Computed values

thorium cobalt antimonide (ThCoSb) [F-43m]
functional: hybrid DFT (HSE06)
theoretical energy gap: 1.14 eV

ZnSbAsO6 [P4_2nm]
functional: G0W0 with spin-orbit coupling
theoretical energy gap: 2.94 eV

Os-Ir-Al compound Os2IrAl4 [I4/mmm]
functional: DFT (r2SCAN)
theoretical energy gap: 0.00 eV

HfBeGa2 [P4/mmm]
functional: DFT-PBEsol
theoretical energy gap: 0.00 eV

Na4Ba3SrTi4Ta4O24 [R3m]
functional: DD-r2SCANH with spin-orbit coupling
theoretical energy gap: 4.13 eV

Ba3ZnTe2S3 [P63/m]
functional: hybrid DFT (HSE06)
theoretical energy gap: 0.88 eV

ZnAlON [R3m]
functional: DD-r2SCANH with spin-orbit coupling
theoretical energy gap: 4.64 eV

Al3SnGeSb3 [R3m]
functional: hybrid DFT (HSE06)
theoretical energy gap: 0.92 eV

vanadium sulfide (V7S13) [R3]
functional: hybrid DFT (HSE06)
theoretical energy gap: 0.54 eV

GeSi2O6 [C2]
functional: hybrid DFT (HSE06)
theoretical energy gap: 6.81 eV

Al2OSe2 [P-3m1]
functional: G0W0 with spin-orbit coupling
theoretical energy gap: 5.33 eV

Na-Bi compound NaBi2 [Cmmm]
functional: r2SCAN+rVV10
theoretical energy gap: 0.00 eV

(SF3)(BF4) [F23]
functional: hybrid DFT (HSE06)
theoretical energy gap: 7.15 eV

RuOCl2 [Immm]
functional: HSE06+D3
theoretical energy gap: 2.09 eV

zinc titanium tin nitride (Zn2TiSnN4) [Pmn2_1]
functional: hybrid DFT (HSE06)
theoretical energy gap: 3.13 eV

gadolinium molybdenum oxide (Gd2Mo2O7) [I4_1/a]
functional: r2SCAN+U
theoretical energy gap: 0.81 eV